First-principles data

KZr3O2N2 [R-3m], (0001) surface | the study of adsorption in HSE06+D4 (starting from r²SCAN's structures) | adsorption energy of CO by HSE06+D4: -0.28 eV